Computed values

With DFT-r2SCAN, we obtain for Al substituting for Ge (site 2 of 3) in SiGe5C6 (space group P31m) (6.67% Al) a theoretical width of the largest electronic gap close to E_F of 0.713 eV and a theoretical ε(lowest unoccupied) − ε(highest occupied) of 0.000 eV.
Calculations on the (001) face of indium arsenide (InAs) (space group Pa-3) (t_film = 3.8 Å) with DFT-PBEsol (remark: doubtful: it includes the strain energy of another functional's geometry) yield a surface formation energy of 0.3 J m-2. As measured, InAs (F-43m) has a surface energy of 0.43 J/m² (single crystal, (110) face, indentation).
With HSE03, we obtain for a rock-salt lead selenide(001) slab (space group Fm-3m) (t_film = 18.3 Å) an EA of 3.6 eV. In experiments on PbSe (Fm-3m), the electron affinity is 4.2 eV.
Calculations on Ga4Al2N4SbP (space group Cm) with MACE-MPA-0 (machine-learned potential) yield a VRH shear modulus G of 29.16 GPa, a VRH Young's modulus of 75.66 GPa, a maximum zone-centre phonon frequency ω_max of the modelled cell of 675.0 cm^-1, a Poisson's ratio (Hill) of 0.297, a polycrystalline longitudinal elastic wave velocity v_l of 4.700 km s⁻¹ and an aggregate shear-wave velocity V_S of 2.524 km s⁻¹.
Calculations on a D023 zirconium trialuminide(100) slab (t_film = 10.0 Å) with DFT-PBE yield a mean nearest-neighbor separation of 2.836 Å, a film thickness (nucleus to nucleus) of 8.390 Å and a shortest nearest-neighbor distance of 2.798 Å.
With DFT-PBEsol, we obtain for a neutral vacancy on the potassium sublattice (V(K)) in KCaCO3F (space group P-6m2) (supercell of 28 atoms) (remark: doubtful: the moment doesn't fit the electron count, so bands are partly filled on this k-mesh) a theoretical width of the largest electronic gap close to E_F of 4.740 eV and a theoretical ε(lowest unoccupied) − ε(highest occupied) of 0.000 eV.
With DFT-r2SCAN, we obtain for the (111) face of germanium (Ge) (19.7-Å-thick slab passivated with hydrogen) (remark: doubtful: it includes the strain energy of another functional's geometry) a surface energy γ relative to the bulk crystal and gas-phase H2 of 0.310 J m-2.
With r²SCAN+SOC, we obtain for Ga4AlAs4Sb (space group Cm) (remark: doubtful: it includes the strain energy of another functional's geometry) a formation energy of -0.4 eV per atom.
With DFT-r2SCAN, we obtain for Rb4F2BrCl (space group P4/m) a relative permittivity ε_r (electronic contribution, averaged over directions) of 2.320.
Calculations on a neutral vacancy on the nitrogen sublattice (V(N)) in Mg2AlN2I (space group I-4m2) (supercell of 30 atoms) with HSE03 yield a theoretical width of the largest electronic gap close to E_F of 1.015 eV, a theoretical ε(lowest unoccupied) − ε(highest occupied) of 0.194 eV, a net spin magnetic moment per cell of 0.999 μB and a maximum atom-resolved spin moment of 0.103 μB.
Calculations on YCo2Au2As2 (space group Pm) with DFT-r2SCAN yield a magnetic moment per atom of 0.3 μ_B/atom.
With DFT (LDA), we obtain for HfTiN2 (space group P4/mmm) (remark: doubtful) a ΔH_mix relative to TiN (Fm-3m) and HfN (Fm-3m) of 42.56 meV atom⁻¹.